Computed values

1T-HfS2 (space group P-3m1, No. 164), B_i / DD-RSH-CAM (remark: the guest may have taken a host atom's site) / shortest B–S bond length, q = +3: 1.84 Å
dissociative attachment of a free electron to PH3 (gas phase, products PH2⁻ and H) / PBE0-D3(BJ)//ωB97X-D3(BJ) (remark: not checked against measurements) / E_th (thermochemical, 0 K): 2.22 eV
F impurity at the Σ5 (310)[001] symmetric tilt grain boundary in face-centered cubic Cu, substituting for Cu 0.9 Å from the boundary plane, one solute atom per 0.81 nm² / r2SCAN (remark: this method missed its lab check) / energy change on moving the solute from a substitutional site in bulk Cu to the segregation site: -1.10 eV
CuAl2 (space group I4/mcm, No. 140), Vac_Cu / r2SCAN + dilute-defect thermodynamics (remark: this method missed its lab check on diffusion in compounds) / effective defect formation energy E_f,eff from the local Arrhenius slope of concentration at 300 °C, stoichiometric compound: 0.84 eV / effective formation energy at 300 °C with 0.2 at.% excess Al: 0.39 eV / effective formation energy at 300 °C with 0.2 at.% excess Cu: 1.30 eV